amorphous oxide of In and Ga in the atomic ratio 2:1, O atom (bonded to 3 Ga; 3.21 Å from the defect) at interstitial H (charge -1; as a hydroxyl; nearest metals Ga at 2.4 Å, In at 2.6 Å, In at 2.6 Å, Ga at 2.8 Å and In at 2.9 Å) / r²SCAN (remark: such values missed their lab check; a learned potential made the glass; metals trap two of the electrons, and in HSE06 such forms are almost never as stable as charge +1) / electric quadrupole coupling constant C_Q of the O-17 nucleus: 6.15 MHz / quadrupolar asymmetry: 0.75
a-InGaZnO (In:Ga:Zn = 10:1:1), O atom (bonded to 3 In and 1 Zn; 3.17 Å from the defect) at an O vacancy holding two H (charge +2; as one H on metal and a hydroxyl; the missing O was bonded to 2 In, 1 Ga and 1 Zn; nearest metals In at 2.1 Å, Zn at 2.2 Å, In at 2.2 Å, Ga at 2.4 Å and Ga at 3.7 Å) / r²SCAN (remark: such values missed their lab check; a learned potential made the glass; the sign means little, as η is near 1) / electric quadrupole coupling constant C_Q of the O-17 nucleus: -1.61 MHz / quadrupolar asymmetry: 0.96
a-InGaZnO (In:Ga:Zn = 1:2:1), O atom (bonded to 1 In and 2 Ga; to 1 In and 3 Ga without the defect; 3.58 Å from the defect) at interstitial H (charge -1; as a hydroxyl; nearest metals In at 2.6 Å, Ga at 2.6 Å, In at 2.6 Å, Ga at 2.9 Å and Ga at 3.3 Å) / LAK on r2SCAN geometries (remark: such values missed their lab check; a learned potential made the glass; metals trap two of the electrons, and in HSE06 such forms are almost never as stable as charge +1; includes a lasting rearrangement of the glass; the sign means little, as η is near 1) / electric quadrupole coupling constant C_Q of the O-17 nucleus: -4.72 MHz
amorphous oxide of In and Zn in the atomic ratio 2:1, O atom (bonded to 2 In and 1 Zn; to 3 In and 1 Zn without the defect; 1.66 Å from the defect) at interstitial H (charge -1; as a hydroxyl; nearest metals In at 2.5 Å, Zn at 2.6 Å, In at 2.7 Å, In at 2.9 Å and In at 2.9 Å) / r²SCAN (remark: such values missed their lab check; a learned potential made the glass; it may ionize in a larger cell; metals trap two of the electrons, and in HSE06 such forms are almost never as stable as charge +1; includes a lasting rearrangement of the glass) / electric quadrupole coupling constant C_Q of the O-17 nucleus: -4.09 MHz / quadrupolar asymmetry: 0.89
amorphous Ga-Zn oxide (Ga:Zn = 1:5), O atom (bonded to 4 Zn at 1.95 to 2.07 Å), defect-free, quenched sample 1 / LAK on r2SCAN geometries (remark: such values missed their lab check; a learned potential made the glass) / electric quadrupole coupling constant C_Q of the O-17 nucleus: -1.58 MHz
amorphous oxide of In and Ga in the atomic ratio 3:1, O atom (bonded to 2 In and 1 Ga at 1.84 to 2.15 Å) (the lower in coupling of 2 such), sample 3, generated by quenching, no defect introduced / LAK on r2SCAN geometries (remark: such values missed their lab check; a learned potential made the glass) / electric quadrupole coupling constant C_Q of the O-17 nucleus: 3.02 MHz
a-InGaZnO (In:Ga:Zn = 2:1:2), O atom (bonded to 3 In and 1 Ga; 3.77 Å from the defect) at an O vacancy holding two H (charge +2; as one H on metal and a hydroxyl; the missing O was bonded to 3 In and 1 Ga; nearest metals Ga at 1.8 Å, In at 2.3 Å, In at 2.5 Å, In at 2.5 Å and Ga at 3.6 Å) / r²SCAN (remark: such values missed their lab check; a learned potential made the glass; the sign means little, as η is near 1) / electric quadrupole coupling constant C_Q of the O-17 nucleus: -2.43 MHz / quadrupolar asymmetry: 0.94
amorphous In-Ga-Zn oxide (In:Ga:Zn = 2:2:1), O atom (bonded to 1 In and 2 Ga; 2.03 Å from the defect) at interstitial H (charge -1; as a hydroxyl; nearest metals Ga at 2.3 Å, In at 2.7 Å, Ga at 2.9 Å, In at 2.9 Å and Ga at 2.9 Å) / LAK on r2SCAN geometries (remark: such values missed their lab check; a learned potential made the glass; metals trap two of the electrons, and in HSE06 such forms are almost never as stable as charge +1) / electric quadrupole coupling constant C_Q of the O-17 nucleus: -3.06 MHz
a-InGaZnO (In:Ga:Zn = 5:1:6), O atom (neighbours Zn at 1.92 Å (which has 4 O), Zn at 1.99 Å (3 O), Zn at 2.09 Å (4 O); H at 2.29 Å; 1.69 Å from the defect) at an O vacancy holding one H (charge -1; as H on metal; the missing O was bonded to 1 In, 1 Ga and 2 Zn; nearest metals Zn at 1.9 Å, Ga at 1.9 Å, In at 2.2 Å, Zn at 2.3 Å and Zn at 3.4 Å) / r²SCAN (remark: such values missed their lab check; a learned potential made the glass; it may ionize in a larger cell; metals trap two of the electrons, and in HSE06 such forms are almost never as stable as charge +1) / electric quadrupole coupling constant C_Q of the O-17 nucleus: -4.99 MHz / quadrupolar asymmetry: 0.80
a-InGaZnO₄ (low density, 4.75 g/cc), O atom (bonded to 2 In and 1 Ga at 1.84 to 2.21 Å), sample 6, generated by quenching, no defect introduced / LAK on r2SCAN geometries (remark: such values missed their lab check; a learned potential made the glass) / electric quadrupole coupling constant C_Q of the O-17 nucleus: 5.70 MHz
a-Ga₂O₃, O atom (bonded to 3 Ga at 1.81 to 1.90 Å), sample 4, generated by quenching, no defect introduced / HSE06 on r2SCAN geometries (remark: such values missed their lab check; a learned potential made the glass) / electric quadrupole coupling constant C_Q of the O-17 nucleus: 5.37 MHz
a-InGaZnO (In:Ga:Zn = 4:2:3), O atom (bonded to 2 In and 1 Zn at 1.94 to 2.16 Å), sample 1, generated by quenching, no defect introduced / r2SCAN with semicore states (remark: such values missed their lab check; a learned potential made the glass; the sign means little, as η is near 1) / electric quadrupole coupling constant C_Q of the O-17 nucleus: 3.00 MHz